Simulation summary

FeAuZn (space group P4/nmm, #129), (101) surface, 11.3 Å thick film by HSE12s → theoretical band gap Eg 0.00 eV